Q: What does r2SCAN+rVV10 with HSE06 band edges give for Si on the Al site (SiAl) in Sr<sub>2</sub>TbAlSe<sub>5</sub> (Cmc2<sub>1</sub>)?
A: The unpaired electrons (charge +1) is 0.00, the unpaired electrons (charge 0) is 1 and the unpaired electrons (charge -1) is 0.00.

Task: estimate the r²SCAN result for the (110) surface plane of ordered Mg<sub>0.2</sub>Cd<sub>0.8</sub>O (I-4) (terminated by a half layer of O over Cd and O).
Answer: tensile surface stress averaged over directions 0.4 N/m

Task: estimate the r²SCAN result for Mg on the Al site adjacent to B on the Al site (MgAl–BAl) in w-aluminum nitride.
Answer: binding energy (positive if they attract) (B_Al(+1) + Mg_Al(0) → B_Al–Mg_Al(+1)) 0.51 eV, binding energy (positive if they attract) (B_Al(0) + Mg_Al(0) → B_Al–Mg_Al(0)) 0.70 eV and binding energy (positive if they attract) (B_Al(0) + Mg_Al(-1) → B_Al–Mg_Al(-1)) 0.12 eV

Q: What does r²SCAN give for the (10-11) surface plane of LaRh<sub>3</sub> (R-3m) (terminated by La over Rh and, on the other side, terminated by Rh over La)?
A: The mean surface energy is 1.67 J/m² and the mean tensile surface stress averaged over directions is 2.5 N/m.

Q: What does r2SCAN+rVV10 give for Au(O<sub>2</sub>)F (C222<sub>1</sub>)?
A: The volume is 13.4 Å³ per atom.

Task: estimate the HSE result for interstitial Au in Ba4AgAuO6 (Cmcm) (remark: further charges may be stable).
Answer: transition level above valence band (+1/0) 2.03 eV, transition level below conduction band (+1/0) 1.03 eV, transition level above valence band (0/-1) 2.12 eV and transition level below conduction band (0/-1) 0.94 eV

Task: estimate the r2SCAN with HSE06 band edges result for Si on the Ga site (SiGa) in CuGa<sub>2</sub>AsSe<sub>2</sub> (I-4m2) (in the growth that favours it most).
Answer: formation energy with Fermi level at valence band top (charge +1) 0.07 eV and formation energy with Fermi level at valence band top (charge 0) 0.94 eV

Task: estimate the r²SCAN result for the (021) surface plane of Ba<sub>5</sub>Si<sub>2</sub>N<sub>6</sub> (P2<sub>1</sub>2<sub>1</sub>2<sub>1</sub>) (terminated by 2 Ba over Ba, N, N and 2 Ba, from the bulk band edges).
Answer: ionization energy 2.12 eV